BaMgSi (P4/nmm); DFT (r2SCAN); formation energy from the elements: -0.5 eV atom⁻¹
Li₃AgTe₂ (Cmcm, No. 63); an optimally tuned hybrid (PBE-based); tuned SR EXX fraction: 47.1 %; second central moment of the Wannier function used in the tuning procedure: 2.78 Å²
Ge in a dilute Cu–Ge alloy at 520 °C and +0.4 GPa; DFT (PBEsol) (remark: positive pressure is hydrostatic tension); binding energy between a solute atom and a vacancy: 0.230 eV; barrier height of the exchange jump: 0.534 eV
CaPtSi (I4₁md, No. 109); DFT (r2SCAN); formation energy from the elements: -1.1 eV atom⁻¹
F–Si–NH–Si–Cl dimers at +1% strain; DFT (PBE); E_strain + E_steric: 0.15 eV per dimer; IP: 5.20 eV
LiMgH₃ (R32, No. 155); hybrid DFT (HSE06); calculated band-gap energy: 5.0 eV
Li₃MgTaO₅ (P1̄, No. 2); DFT (r2SCAN); electron self-trapping energy: 1.16 eV; energy of the self-trapped electron level below the conduction band edge: 2.60 eV; depth of the self-trapped electron level on Ta: 2.60 eV
LaZrTa₅W₃ (P4/nmm, No. 129); DFT (r2SCAN); mean atomic volume: 20 Å³/atom
ringwoodite (Mg₂SiO₄); DD-r2SCANH; energy by which the lowest direct gap exceeds the band gap with the DD-r2SCANH functional: 0.02 eV
NaCaAs (Pnma, No. 62); an optimally tuned hybrid (PBE-based); tuned SR EXX fraction: 30.3 %; second central moment of the Wannier function used in the tuning procedure: 3.33 Å²
HgInIO₆ (P321, No. 150); HSE06+D3; calculated band-gap energy: 1.9 eV
ScWB₄ (Immm, No. 71); DFT (r2SCAN); D_calc: 8.32 g/cm³; energy relative to competing phases: 60 meV atom⁻¹; cohesive energy (E_coh): 6.78 eV atom⁻¹; D(E_F): 0.27 per eV per atom
beryllium-doped GaAs with a dopant concentration of 10^18.42 cm⁻³, annealed at 550 °C after growth at 550 °C, an anion share of 0.52 and a hydrogen partial pressure of 10^−1 bar; HSE (33% exact exchange) defect energies in mass action; log10 hole carrier concentration (cm-3): 18.42; dopant supersaturation: -0.348 eV
Be₉Te₆Se₂Br₂(001) slab (P4̄m2, No. 115); band alignment in G0W0 (on r2SCAN's bands); ionization energy (G0W0): 6.54 eV; electron affinity χ of the lowest-energy surface from G_0W_0: 3.23 eV
ordered GaAlSe₀.₅S₂.₅ (Pc, No. 7); optB86b-vdW; D_calc: 3.25 g/cm³; energy relative to competing phases: 28 meV atom⁻¹
CuSc₂PTe₂ (R3m, No. 160); a learned potential, on slabs that it relaxed and DFT didn't; area-weighted surface energy of the Wulff shape (MLIP-relaxed slabs, no DFT relaxation): 0.55 J/m2; area fraction of the dominant facet family in the Wulff shape (MLIP-relaxed slabs, no DFT relaxation): 39 %; Wulff shape flatness (MLIP-relaxed slabs, no DFT relaxation): 1.33; Wulff shape elongation (MLIP-relaxed slabs, no DFT relaxation): 1; Wulff shape sphericity (MLIP-relaxed slabs, no DFT relaxation): 0.88